{"compound": "Zn-substituted SiGe (F-43m, Si-site dopant fraction 6.25%, dopant concentration 1.5×10²¹ cm⁻³)", "system": "ordered alloy supercell, periodic charge-neutral doping, pristine r2SCAN lattice constants, SOC not included", "method": "TASK on r2SCAN geometries", "remark": "not checked against measurements", "distance of E_F below the VB edge (undoped host, equal number of holes, jellium countercharge) [eV]": 0.739}
{"compound": "pre-reaction complex of the gas-phase protolysis AlCl3 + CH3C(O)OH → Al(CH3C(O)O)Cl2 + HCl", "system": "spin singlet", "method": "r2SCAN-D4//ωB97X-D3(BJ)", "remark": "not checked against measurements", "relative enthalpy ΔH at 298 K (isolated reactants taken as zero) [kJ mol⁻¹]": -155.3}
{"compound": "clean InP(110) surface", "system": "neutral N atom on P's site, periodic surface cell, 1.47 nm²", "method": "RPBE//r2SCAN+rVV10", "remark": "r2SCAN+rVV10 missed its lab check", "segregation energy from the sixth atomic layer to the top atomic layer, negative if favourable [eV]": 0.06, "energy change on moving the atom from the sixth layer to the second layer [eV]": -0.17, "ΔE_seg(L6→L3), negative for favourable segregation [eV]": 0.09, "fourth-layer segregation energy, referenced to the sixth layer, negative if favourable [eV]": -0.02}
{"compound": "interstitial H atom in the vicinity of the a-La2O3/a-SiO2 interface", "system": "2.8 Å into amorphous La2O3 from interface 1, bonded to 1 La + 1 O at charge +1 and to 4 La at charge -1, E_F at the VBM of amorphous La2O3, vs H2 molecules", "method": "HISS", "remark": "one site in one model; not converged with the cell's size; its depth differs with its charge; not checked against measurements", "formation energy, charge state -1 [eV]": 3.78}
{"compound": "SnS-type Janus monolayer PbGeTe2 having Ge–Te atoms on the top face and Pb–Te atoms on the bottom face", "system": "initialized with a polar distortion and relaxed", "method": "DFT (r2SCAN)", "remark": "not checked against measurements", "effective charge from the dipole moment per metal atom divided by its polar displacement [e]": 5.2}
{"compound": "ZrO2(-111) (monoclinic, clean surface)", "system": "reacted Br2 (split into Br (on Zr) and Br (on O and Zr)), surface concentration Γ = 0.75 nm⁻²", "method": "r2SCAN on r2SCAN+rVV10 geometries", "remark": "other products may be lower", "vacuum level with the adsorbate relative to that of the adsorbate-free surface [eV]": 0.24}
{"compound": "fourth transition state in the aqueous cleavage of the Si-O bond of SiF3-OGa(OH)2(H2O) (a cluster model of a silicate of Ga) by HF2⁻", "system": "3 further explicit waters, etchant at 1 mol/L, associative path; at this point: 3 H transfers", "method": "B3LYP-D4/C-PCM", "Si–O_LG distance (LG: leaving group) [Å]": 1.995, "imaginary frequency magnitude [cm⁻¹]": 450}
{"compound": "Si3N4", "system": "struck Si lattice atom, β-Si3N4 structure, PKA coordinated by 4 N, 182-atom supercell, 0 K, recoil direction ~3° from [0001] and 31° from the direction to a bonded neighbor, impact parameter 0.1 Å with the Si atom 2.9 Å ahead, single trajectory at a PKA energy of 106 eV", "method": "r2SCAN molecular dynamics", "excess potential energy over the defect-free crystal at t = 3.35 fs [eV]": 19.23, "excess potential energy over the defect-free crystal at t = 5.15 fs [eV]": 23.66, "excess potential energy over the defect-free crystal at t = 7.16 fs [eV]": 37.87, "excess potential energy over the defect-free crystal at t = 10.86 fs [eV]": 40.48, "excess potential energy over the defect-free crystal at t = 16.69 fs [eV]": 33.92, "excess potential energy over the defect-free crystal at t = 24.59 fs [eV]": 48.86}
{"compound": "bixbyite In2O3", "space_group": "Ia-3", "system": "vanadium (V, which isn't a vacancy) on In's site, charge +1, spin 1/2, on the In site with 6 O at a mean 2.19 Å, about C2 symmetry", "method": "hybrid DFT (HSE06)", "net unpaired spin on all indium atoms combined [electrons]": 0.02, "net unpaired spin on all oxygen atoms combined [electrons]": -0.02, "net unpaired spin on all vanadium atoms combined [electrons]": 1.00}
{"compound": "amorphous indium-zinc oxide (1:2 In:Zn)", "system": "O atom (bonded to 2 In and 2 Zn; 2.91 Å from the defect) at interstitial H (charge -1; as a hydroxyl; nearest metals Zn at 2.2 Å, Zn at 2.2 Å, Zn at 2.6 Å, In at 2.7 Å and In at 2.9 Å)", "method": "HSE06 on r2SCAN geometries", "remark": "such values missed their lab check; a learned potential made the glass; it may ionize in a larger cell; metals trap two of the electrons, and in HSE06 such forms are almost never as stable as charge +1", "oxygen-17 quadrupolar coupling C_Q [MHz]": -1.87}
{"compound": "amorphous Ga-Zn oxide (Ga:Zn = 5:1)", "system": "Ga atom (with a share of the trapped electrons; neighbours O at 1.91, 1.92, 2.10 and 2.17 Å; nearest metal Ga at 2.40 Å; 4.66 Å from the defect) at interstitial H (charge -1; as a hydroxyl; nearest metals Ga at 2.3 Å, Ga at 2.4 Å, Ga at 2.4 Å, Zn at 2.7 Å and Ga at 3.1 Å)", "method": "DFT (r2SCAN)", "remark": "such values missed their lab check; a learned potential made the glass; metals trap two of the electrons; includes a lasting rearrangement of the glass", "C_Q (e²qQ/h) of ⁷¹Ga [MHz]": -30.9, "quadrupole asymmetry parameter η": 0.28}
{"compound": "N2H4 adsorbed on hydroxylated monoclinic HfO2(-111), with 2.3 terminal OH, 2.3 bridging OH and 2.3 H2O per nm²", "system": "molecularly adsorbed at 0.76 per nm²", "method": "HSE06-D3//r2SCAN+rVV10", "remark": "not checked against measurements", "binding energy to the surface (negative if bound) [eV]": -1.45}
{"compound": "interstitial hydrogen near the interface between HfSiO4 and Si(001)", "system": "6.8 Å into the amorphous HfSiO4 from interface 1, the upper (001) face of Si against HfSiO4, bonded to 1 O at charge +1, bonded to 1 Hf at charge -1", "method": "HISS", "remark": "one site in one model; shallow levels aren't counted", "stable charge state at the Si VBM [e]": 1, "stable defect charge at the n-type limit of the Si gap (E_F = E_CBM) [e]": -1}
{"compound": "bare (10-10) surface of GaN", "system": "ordered monolayer of the carboxylic acid C11H5F17O2 (R-COOH → RCOO* + H*, R = 1H,1H,2H,2H-perfluorodecyl, H* on a surface anion), grafting density 2.43 molecules/nm², 2 per simulation cell", "method": "BEEF-vdW on rev-vdW-DF2 geometries", "remark": "not checked against measurements", "monolayer formation energy per molecule from the uncoated substrate and the vapor (negative values favorable) [eV]": -4.03}
{"compound": "TaN", "space_group": "P-6m2", "system": "cleavage fracture along a (10-10) sheet of B_i defects, WC prototype, B coverage 2.95 nm⁻², i.e. 1 B per 4 primitive in-plane cells, charge-neutral supercell, cut through an interplanar gap of 1.70 Å, one face N-terminated and the other Ta-terminated", "method": "DFT (r2SCAN)", "remark": "not checked against measurements; r2SCAN probably overstates the clean faces' magnetism", "change in rigid work of separation per B atom relative to the pure crystal [eV]": -2.26, "theoretical cohesive strength for rigid-block separation [GPa]": 59.1, "peak traction change Δσ_max/σ_max,0 relative to the pure crystal [%]": -6.1}
{"compound": "the reaction Ru(chd)(CO)3* → Ru(chd)(CO)2* + CO* on Ru(10-15) precovered with 5.9 NH per nm²", "system": "1.69 nm² cell, chd: 1,3-cyclohexadiene", "method": "harmonic transition-state theory on RPBE//rev-vdW-DF2", "remark": "the layer rearranges into a higher form than its reference, and a lower one may exist; the search may have missed a lower arrangement of the layer; may be too fast, as any rise to the separated fragments isn't counted", "log10 of the reactive sticking coefficient at 300 °C, neglecting site blocking by the layer": -4.9}
{"compound": "the intermediate in the aqueous cleavage of the Si-H bond of SiH(GeH3)(OH)-H (a cluster model of SiGe) by HF2⁻", "system": "3 further explicit waters, etchant at 1 mol/L, associative path; at this point: adduct", "method": "ωB97M-V/SMD//B3LYP-D4", "WBI of the Si–H bond to the leaving group": 0.90, "intrinsic atomic orbital partial charge on the central silicon atom [e]": 0.95, "leaving H atom charge (IAO) [e]": -0.20, "Wiberg bond index of the newly formed Si–F bond": 0.37}
{"compound": "gaseous Pt(CO)2(CNMe)", "system": "name: dicarbonyl(methyl isocyanide)platinum", "method": "G0W0@ωB97X-D3(BJ)//ωB97X-D3(BJ)", "remark": "not checked against measurements", "binding energy of the occupied level numbered 1 from the HOMO, degenerate sets counted once [eV]": 8.3, "binding energy of the occupied level numbered 2 from the HOMO, degenerate sets counted once [eV]": 8.8, "binding energy of the occupied level numbered 3 from the HOMO, degenerate sets counted once [eV]": 9.3, "binding energy of the occupied level numbered 4 from the HOMO, degenerate sets counted once [eV]": 9.7, "binding energy of the occupied level numbered 5 from the HOMO, degenerate sets counted once [eV]": 13.2, "binding energy of the occupied level numbered 6 from the HOMO, degenerate sets counted once [eV]": 15.0}
{"compound": "WZ Al0.67Sc0.33N(0001) between (0001)-oriented ruthenium plates with no voltage across them", "system": "8 cation planes thick, ordered alloy with zigzag chains of the rarer cation, hcp Ru strained to fit the film, abrupt single-domain model, with 1/3 N removed for each outermost cation at its top interface, polarized toward the top interface", "method": "PBEsol on r2SCAN+rVV10 geometries", "remark": "not checked against measurements; includes any change in the interface's reconstruction", "energy change from the stoichiometric interface (relative to N2 at 0 K, uncorrected) [eV per N removed]": 2.55}
{"compound": "IrSi", "space_group": "Pnma", "system": "vacancy-assisted Co migration, Ir-substitutional, in a pair with V_Ir, axes chosen so that c > a > b, rich limits at Δμ_i = 0 or zero vacancy formation energy, whichever is reached first, without other compounds", "method": "RPBE on r2SCAN geometries", "remark": "the same calculation in r2SCAN missed its lab check; diffusion in real samples may be far faster", "E_a for diffusion, equilibrium c_v, Ir-rich [eV]": 4.15, "E_a for diffusion, equilibrium c_v, Si-rich [eV]": 2.82}
{"compound": "short-circuited W(110)/Hf0.5Zr0.5O2(001)/W(110) capacitor with a polar Pca2_1 film", "system": "8 cation planes thick, ordered alloy, bcc W strained to fit the film, abrupt single-domain model, polarization counted from cubic fluorite, with Mg in place of all the outermost cations and 1 O removed for each outermost cation at its top interface, polarized toward the top interface", "method": "PBEsol on r2SCAN+rVV10 geometries", "remark": "not checked against measurements; the film became distorted at an interface", "top-contact Schottky barrier for electrons minus that of the stoichiometric contact [eV]": 0.33}
{"compound": "amorphous Ga2O3", "system": "Ga atom (neighbours O at 1.89, 1.93, 1.96 and 2.01 Å; H at 1.66 Å; nearest metal Ga at 2.68 Å; 1.66 Å from the defect) at interstitial H (charge -1; as H on metal; nearest metals Ga at 1.7 Å, Ga at 1.9 Å, Ga at 2.8 Å, Ga at 3.2 Å and Ga at 3.3 Å)", "method": "DFT (r2SCAN)", "remark": "such values missed their lab check; a learned potential made the glass; usually not the lowest form at this charge", "C_Q (e²qQ/h) of ⁷¹Ga [MHz]": -16.7, "quadrupole asymmetry parameter η": 0.40}
{"compound": "amorphous indium gallium zinc oxide with an atomic ratio of In:Ga:Zn = 1:3:6", "system": "O atom (neighbours Ga at 1.81 Å (which has 3 O), Ga at 1.88 Å (4 O), Zn at 1.98 Å (4 O); 2.61 Å from the defect) at an O vacancy holding two H (charge 0; as two H on metals; the missing O was bonded to 2 Ga and 1 Zn; nearest metals Ga at 1.8 Å, Ga at 1.9 Å, Zn at 2.5 Å, Ga at 2.6 Å and Zn at 3.2 Å)", "method": "LAK on r2SCAN geometries", "remark": "such values missed their lab check; a learned potential made the glass", "oxygen-17 quadrupolar coupling C_Q [MHz]": 4.67, "quadrupole asymmetry parameter η": 0.31}
{"compound": "alpha-Al2O3", "space_group": "R-3c", "system": "Zr at the Al position next to N at the O position, charge +1, spin 1/2, about C1 symmetry, nucleus: Al with 5 O at 1.81 to 2.03 Å and 1 N at 1.93 Å, 1.93 Å from the atom with the most spin", "method": "DD-PBE0 on HSE06 geometries", "remark": "the isotropic part lacks core polarization", "isotropic component of the aluminum-27 hyperfine interaction [MHz]": -23.7, "²⁷Al anisotropic hyperfine constant b (A∥ = a + 2b) [MHz]": 1.35}
{"compound": "MoP", "space_group": "P-6m2", "system": "freestanding 0.65 nm thick membrane with (11-20) surface orientation, made, 4 layers of atoms, upper face decorated with ordered nitrogen adatoms at an areal density of 5.6 nm⁻²", "method": "DFT (r2SCAN)", "remark": "not checked against measurements; magnetic here, unlike the bulk, perhaps spuriously", "adsorption energy per N atom relative to ½ N2 (negative = bound, no ZPE) [eV]": -0.48}
{"compound": "Aurivillius-phase SrBi2Ta2O9", "space_group": "Cmc21", "system": "Pt at the Sr position", "method": "hybrid DFT (HSE06)", "remark": "a further charge may be stable", "maximum stable charge state [e]": 2, "lowest stable defect charge state [e]": -2}
{"compound": "HCl* dissociation step to Cl* + H* on RhAl(110), Al/Rh termination, 6.9 Cl per nm² precoverage", "system": "cell cross-section 1.01 nm^2", "method": "harmonic transition-state theory on r2SCAN+rVV10//rev-vdW-DF2", "remark": "the same calculation in rev-vdW-DF2 missed its lab check on clean surfaces' barriers", "log10 of the backward rate constant in site⁻¹ s⁻¹ at 300 °C and unit coverages": 3.6}
{"compound": "Zn2SnO4 (P4122) doped with 1.5×10^21 cm^-3 Mo on Zn sites (6.25% substitution)", "system": "uncharged dopants in a regular array, each next to 6 oxygen atoms, r2SCAN lattice as before doping, SOC ignored", "method": "HSE06 on r2SCAN geometries", "remark": "this method missed its lab check", "Fermi energy E_F above the valence-band maximum (VBM) [eV]": 4.554, "shift of the absorption edge to higher energy [eV]": 1.312, "electron Drude effective mass [m_0]": 0.458, "ħω_p [eV]": 2.16}
{"compound": "amorphous indium gallium zinc oxide with an atomic ratio of In:Ga:Zn = 2:1:2", "system": "Ga atom (bonded to 4 O at 1.80 to 1.89 Å) (the highest in coupling of 3 such), quenched structure 6, no defects", "method": "r2SCAN with semicore states", "remark": "such values missed their lab check; a learned potential made the glass", "C_Q (e²qQ/h) of ⁷¹Ga [MHz]": 19.8}
{"compound": "Ni2Si", "space_group": "Pnma", "system": "W at the Ni position, lowest-energy inequivalent site", "method": "DFT (r2SCAN)", "QTAIM atomic charge q(W) [e]": 0.45, "magnetic moment on the W atom [μB]": 0, "relaxation volume [Å^3]": 8.0, "shortest W-Si interatomic distance [Å]": 2.45, "shortest W-Ni interatomic distance [Å]": 2.62}
{"compound": "HfZrO4", "space_group": "Pc", "system": "interstitial H next to La at the Hf position, polar orthorhombic phase, Hf and Zr in alternate (001) planes, charge -2, C1 symmetry, local vibrational mode: the 2nd highest of 3", "method": "DFT (r2SCAN)", "harmonic vibrational wavenumber [cm⁻¹]": 1154, "harmonic LVM frequency ω after D-for-H substitution at the defect [cm⁻¹]": 847, "harmonic wavenumber after ¹⁶O → ¹⁸O isotopic substitution of one oxygen atom 2.27 Å from the defect's hydrogen [cm⁻¹]": 1152}
{"compound": "otherwise clean germanium (001)-(2×1) surface", "system": "reaction AsH2* → AsH* + H* (decomposition of an adsorbed fragment; the group's H moves to a surface Ge atom that is bonded to its site, and its As atom bonds to a surface Ge atom that is bonded to its site) at neighbouring atoms of two dimers in one row (Ge-AsH2 and Ge-H), periodic surface cell, 2.56 nm²", "method": "transition-state theory on HSE06-D3(BJ)//r2SCAN+rVV10", "remark": "r2SCAN+rVV10 missed its lab check on barriers", "log10[k(300 °C)/s⁻¹]": 7.3, "log10[k(400 °C)/s⁻¹]": 8.0, "log10[k(500 °C)/s⁻¹]": 8.6}